Formula  Symmetry  Case  Functional  Remark  Result  lab value
CaGe2O5  Pbca  -  r2SCAN meta-GGA  -  net magnetic moment μ 0.00 μB/atom  -
SnPdEr  Pnma  -  r2SCAN meta-GGA  -  theoretical density 10.09 g/cm3; ΔE vs. competing phases 10 meV/atom; density of states at the Fermi level 0.40 per eV per atom  -
SnGaScSrBaO3  Pbcm  -  r2SCAN meta-GGA  -  ΔE_f -2.42 eV per atom  -
Ga4Cs4TeSe7  P1  -  r2SCAN meta-GGA  -  net magnetic moment μ 0.00 μB/atom  -
Ac2O2Te  I4/mmm  -  r2SCAN meta-GGA  -  theoretical density 8.24 g/cm3; ΔE vs. competing phases -242 meV/atom; cohesive energy E_c 6.28 eV per atom  -
Sc5ON4  I4/m  -  r2SCAN meta-GGA  -  incompressibility 210 GPa  -
ZrHfCa2O6  P21/c  -  HSE06 hybrid DFT  -  computed E_g^dir 5.88 eV; theoretical density 5.79 g/cm3; ΔE vs. competing phases 0 meV/atom  -
VTiSe4  P2/m  -  r²SCAN+rVV10  -  theoretical density 5.42 g/cm3; ΔE vs. competing phases 11 meV/atom; cohesive energy E_c 4.51 eV per atom; density of states at the Fermi level 0.29 per eV per atom  -
Mo4Cu2O13(010) surface  P-1  -  r2SCAN meta-GGA  -  E_surf 0.21 J/m²  -
OII-HfO2  -  -  r2SCAN meta-GGA  no self-trapped carrier was found  stabilization energy due to electron self-trapping 0.00 eV; small electron polaron binding energy on a metal or metalloid site 0.00 eV  -
Sc5Bi4Te  I4/m  (310) surface  r²SCAN+rVV10  -  E_surf 0.62 J/m²  -
Cu12Bi11GdSr12S36  Pm  -  r2SCAN meta-GGA  -  shear modulus 28 GPa; elastic modulus (E) 72 GPa  -
SnGa2ZnN4  I-42m  missing N atom (VN)  a hydrogen-like model (on r²SCAN's band mass)  a hydrogen-like estimate  donor level below the CBM (DD-RSH-CAM) 0.01 eV  -
PdXe35(11-21) surface  P-6m2  -  r²SCAN+rVV10  -  E_surf 0.02 J/m²  -
InTh2Te  Cmcm  -  r²SCAN+rVV10  -  theoretical density 9.59 g/cm3; cohesive energy E_c 5.26 eV per atom; density of states at the Fermi level 0.647 per eV per atom  -
AlNbNa4As4  I222  -  r2SCAN meta-GGA  -  incompressibility 32 GPa  -
Pt4Br5F11  P1  -  r²SCAN+rVV10  -  computed energy gap 1.35 eV  -
cubic perovskite SrSiO3  -  -  r2SCAN meta-GGA  -  ΔE_f -2.99 eV per atom  SrSiO3 (C2/c): formation enthalpy -3.3868 eV/atom (298 K)
NbPo2  C2/m  -  r²SCAN+rVV10  -  average volume per atom 29.0 A^3/atom  -
YCI  C2/m  -  r²SCAN+D4  -  shear modulus 15 GPa; elastic modulus (E) 37 GPa  -
AlCa2AsO6  P21/c  -  r2SCAN meta-GGA  -  net magnetic moment μ 0.00 μB/atom  -
TaW2Co2NiB3  Pnma  (011) surface, no spin  r2SCAN meta-GGA  -  E_surf 3.59 J/m²  -
hexagonal ZnSe  -  -  an optimally tuned hybrid (PBE-based)  -  optimally tuned short-range exact-exchange fraction 33.2 %; Wannier function spread (tuning orbital) 3.17 Å²  -
Nb4HfC5  I4/mmm  -  GGA-PBEsol  -  net magnetic moment μ 0.00 μB/atom  -